First-principles data

- Ba8As4OF2 (space group I4/mmm): r²SCAN+rVV10 calculated band gap E_g 0.71 eV
- Mg2SbO2(AsO4) (space group Cmcm): HSE06 calculated band gap E_g 4.39 eV
- Ta3Si (space group Pnma): r²SCAN calculated band gap E_g 0.00 eV [observed: Ta3Si (A15, Pm-3n): band gap = 0 eV (a metal, no gap)]
- TaVMo14 (space group Cmmm): r²SCAN calculated band gap E_g 0.00 eV